{"formula": "rhombohedral Sn2Ru3Nb2", "sg": "R3m", "xc": "r²SCAN with spin–orbit coupling", "remark": "The undoped crystal's own electrons and holes change the coefficient by 10 μV/K or more up to 10¹⁸ per cm³ at 300 K, up to 10¹⁹ at 600 K and up to 10²⁰ at 900 K, and the second set's often at heavier doping and lower temperature too. Those values, of which some even have their sign reversed, hang on the gap, and on giving electrons and holes the same relaxation time. HSE06 gives these bands a gap of 0.69 eV", "undoped conductivity over relaxation time (a, 300 K) [×10¹⁸ per Ω m s]": 0.015, "undoped conductivity over relaxation time (a, 600 K) [×10¹⁸ per Ω m s]": 0.62, "undoped conductivity over relaxation time (a, 900 K) [×10¹⁸ per Ω m s]": 2.6, "undoped conductivity over relaxation time (c, 300 K) [×10¹⁸ per Ω m s]": 0.022, "undoped conductivity over relaxation time (c, 600 K) [×10¹⁸ per Ω m s]": 0.74, "undoped conductivity over relaxation time (c, 900 K) [×10¹⁸ per Ω m s]": 3.0}
{"formula": "NiHfF6", "sg": "R-3", "case": "at 600 K", "xc": "r²SCAN+U", "lattice thermal conductivity (a) [W/(m K)]": 2.0, "lattice thermal conductivity (b) [W/(m K)]": 2.0, "lattice thermal conductivity (c) [W/(m K)]": 2.7}
{"formula": "MgInGaTe4", "sg": "I-4", "case": "holes", "xc": "r²SCAN with spin–orbit coupling", "Seebeck coefficient at 300 K (doping 1e+18 per cm³) [μV/K]": 492, "Seebeck coefficient at 300 K (doping 1e+19 per cm³) [μV/K]": 296, "Seebeck coefficient at 300 K (doping 1e+20 per cm³) [μV/K]": 124, "Seebeck coefficient at 300 K (doping 1e+21 per cm³) [μV/K]": 38}
{"formula": "orthorhombic FeNbP", "sg": "Pnma", "case": "p-type carriers", "xc": "r²SCAN with spin–orbit coupling", "remark": "The undoped crystal's own electrons and holes change the coefficient by 10 μV/K or more up to 10²¹ per cm³ at 300 K, up to 10²¹ at 600 K and up to 10²¹ at 900 K, and the second set's often at heavier doping and lower temperature too. Those values, of which some even have their sign reversed, hang on the overlap, and on giving electrons and holes the same relaxation time. r2SCAN can close a real gap", "Seebeck coefficient at 300 K (doping 1e+18 per cm³) [μV/K]": -4, "Seebeck coefficient at 300 K (doping 1e+19 per cm³) [μV/K]": -4, "Seebeck coefficient at 300 K (doping 1e+20 per cm³) [μV/K]": -4, "Seebeck coefficient at 300 K (doping 1e+21 per cm³) [μV/K]": -4}
{"formula": "CaZnGe2O6", "sg": "C2/c", "case": "at 600 K", "xc": "r2SCAN", "lattice thermal conductivity [W/(m K)]": 3.2, "isotopically pure lattice thermal conductivity [W/(m K)]": 3.2, "lattice thermal conductivity in 100 nm grains [W/(m K)]": 2.5, "lattice thermal diffusivity [mm²/s]": 1.1, "isochoric heat capacity [MJ/(m³ K)]": 2.84, "heat capacity weighted anharmonic linewidth percent of frequency": 4.4}
{"formula": "tetragonal AlInSe2", "sg": "I4/mcm", "case": "at 600 K", "xc": "r²SCAN+rVV10", "cubic forces at classical thermal displacements percent of harmonic": 26, "four phonon percent of heat carrying phonons scattering": 32, "tunnelling percent of conductivity": 13}
{"formula": "xenotime yttrium phosphate", "sg": "I41/amd", "case": "at 600 K", "xc": "r2SCAN", "lattice thermal conductivity within one 100 nm grain (a) [W/(m K)]": 5.5, "lattice thermal conductivity within one 100 nm grain (b) [W/(m K)]": 5.5, "lattice thermal conductivity within one 100 nm grain (c) [W/(m K)]": 7.9}
{"formula": "D022 HfGa3", "sg": "I4/mmm", "xc": "r2SCAN", "superconducting temperature at other mu star (0.10) [K]": 0.00, "superconducting temperature at other mu star (0.16) [K]": 0.00}